DFT results

| compound | symmetry | theory | heat of formation [eV per atom] |
|---|---|---|---|
| lead cerium zirconium oxide (Pb3Ce4Zr3O20) | Pmm2, orthorhombic | HSE | -2.6 |
| Mg19Zn8N18 | I4/mmm | r²SCAN | -0.7 |
| Mg6Au3Sn | P4/mmm | GGA-PBEsol | -0.4 |
| ZrNbAl6 intermetallic | Fm-3m, cubic | r²SCAN | -0.4 |